Simulation summary

1. ZrInSn intermetallic in Cmcm: r2SCAN formation energy -0.4 eV/atom